Crystal  Space group  System  Functional  Remark  Result
a shorted capacitor of polar (Pca21) Hf0.5Zr0.5O2 (111) between Ru(0001) electrodes  -  6 cation planes thick, ordered alloy, hcp Ru strained to fit the film, abrupt single-domain model, polarization counted from cubic fluorite, with Ta in place of all the outermost cations and 1/2 O added for each outermost cation at its top interface  PBEsol with a finer k-mesh on r2SCAN+rVV10 geometries  not checked against measurements  energy per unit area for upward polarization relative to downward -0.48 J m-2
O vacancy in the vicinity of the a-In3GaZn2O8/a-Al2O3 interface  -  6.7 Å into the amorphous In3GaZn2O8 from interface 2, total charge +1, reaction: H in the O vacancy → the vacancy + H on a nearby anion  HISS + transition-state theory with a kT/h prefactor  one path at one site in one model; not checked against measurements  log10(kf/s⁻¹) with zero-point energy correction at 125 °C 6.9; log10(kf/s⁻¹) with zero-point energy correction at 400 °C 9.6
O on N's site in a stack of orthorhombic Hf0.5Zr0.5O2 between TiN(111) electrodes  -  3.5 Å inside the electrode from interface 1, at a site bonded to 6 Ti, 6.3×10¹³ per cm²  HSE  one site in one model; run without spin  charge state of the O atom by Bader charge partitioning -1.49 e
low-density amorphous structure of InGaZnO4 at 4.75 grams per cubic centimetre  -  H atom (neighbours In at 1.85 Å (which has 4 O); nearest O at 2.55 and 2.62 Å) with the most spin in its sphere at interstitial H (charge 0; as H on metal; nearest metals In at 1.8 Å, Ga at 3.0 Å, Ga at 3.6 Å, Zn at 3.6 Å and Zn at 4.3 Å)  HSE06 on r2SCAN geometries  a learned potential made the glass; the structure isn't a minimum in HSE06; this form is never the stable one in HSE06  s contribution to the local spin moment in the PAW sphere 0.256 electrons
bare Ir(111)  -  N atom (bonded to 2 H and C, and to Ir of the surface) of intact adsorbed aniline, coverage 0.98 per nm²  r2SCAN ΔSCF on r2SCAN+rVV10 geometries  not checked against measurements  core-level N 1s binding-energy shift (relative to N bonded to 2 H and C in gaseous aniline, after adding the adsorbate-free surface's work function) 0.60 eV; initial-state part of the N 1s shift (relative to N bonded to 2 H and C in gaseous aniline, after adding the adsorbate-free surface's work function) 3.52 eV; final-state (screening) part of the N 1s shift (relative to N bonded to 2 H and C in gaseous aniline, after adding the adsorbate-free surface's work function) -2.92 eV
β-Si3N4(0001) with 6.0 NH2 and 6.0 NH per nm²  -  band of the symmetric C-H stretch of CH3 bonded to O (3 modes per cell) at the reacting site after the step N-H* + Hf(OMe)4 → N-Hf(OMe)3* + MeOH, 1.5 nm² cell  r2SCAN+rVV10  the product may have lower forms  average bond length for the stretching mode 1.102 Å; longitudinal Cartesian force constant between the bonded atoms 27.0 eV/Å²
gas-phase ion-pair formation e⁻ + Si(OH)2(OMe) → Si(OH)2⁺ + OCH3⁻ + e⁻  -  -  CCSD(T)//ωB97X-D3(BJ)  not checked against measurements  thermochemical threshold at 0 K 10.46 eV
amorphous phase of In-Ga-Zn-O with 4:2:3 cation stoichiometry  -  24 Zn atoms, defect-free, quenched sample 2  LAK on r2SCAN geometries  such values missed their lab check; a learned potential made the glass  mean absolute C_Q(⁶⁷Zn) (all sites) 20.1 MHz; ⟨abs(C_Q)⟩ of ⁶⁷Zn over the 18 sites with 4 Zn–O bonds each 22.5 MHz; ⟨abs(C_Q)⟩ of ⁶⁷Zn over the 6 sites with 5 Zn–O bonds each 13.1 MHz
CHCHC(CCH)CHC(ads) → CHCC(CH)CHC(ads) + CH(ads) on Ru(10-15)  -  -  harmonic transition-state theory on optB88-vdW//rev-vdW-DF2  the same calculation in rev-vdW-DF2 missed its lab check on barriers  200 °C forward rate constant, log10(k/s⁻¹) 0.7; 300 °C forward rate constant, log10(k/s⁻¹) 2.9; 400 °C forward rate constant, log10(k/s⁻¹) 4.5; log10 of the backward rate constant in site⁻¹ s⁻¹ at 300 °C and unit coverages 2.4
Zr5AgPb3  P6_3/mcm  r2SCAN structure  LAK  -  Sharvin conductance per unit area through the (0001) plane 0.506 ×10¹⁵ S/m²; Sharvin conductance per unit area through the (10-10) plane 0.213 ×10¹⁵ S/m²; Sharvin conductance per unit area through the (11-20) plane 0.215 ×10¹⁵ S/m²; Sharvin conductance per unit area through the (10-11) plane 0.419 ×10¹⁵ S/m²
NiAl  Pm-3m  step along [010] on the Al-ended (100) surface, unreconstructed, one layer high, from the vicinal (401) surface with terraces 11.4 Å wide, lowest-energy edge termination in PBEsol at midway chemical potentials, whose least coordinated atom is Al with 8 neighbours, with 0.5 fewer Al atoms per period than the crystal and its terraces would have, for the Al atom with 11 neighbours within 2.98 Å  GGA-PBEsol  -  outward relaxation perpendicular to the vicinal surface relative to the bulk-terminated position 0.13 Å; average bond length change relative to bulk 0.5 %
bare (110) face of molybdenum  -  reaction C4H7O* + H2O → butanal + OH* at a full inhibitor layer of butanal (bound by butanal → C4H7O* + ½ H2; 5.9 per nm²), 1.54 nm² cell, gas at 10 Pa  transition-state theory on optB88-vdW//r2SCAN+rVV10  r2SCAN+rVV10 missed its lab check on layers' densities and losses; a higher saddle may lie on the way; the loss may only thin the layer; the reference surface relaxed to a lower form  log10 of the site-normalised net rate (s⁻¹) at 150 °C, parallel reactions not considered -5.1; log10 of the site-normalised net rate (s⁻¹) at 250 °C, parallel reactions not considered -4.0; log10 of the site-normalised net rate (s⁻¹) at 350 °C, parallel reactions not considered -3.3; log10 of the site-normalised net rate (s⁻¹) at 450 °C, parallel reactions not considered -2.7